Formula & Space group & Theory & Mixing energy relative to Ga4N3As and Al4N3As in the Cm structure [meV/atom] \\
\hline
Al2Ga2N3As & Cm, #8 & hybrid DFT (HSE06) & -25.07 \\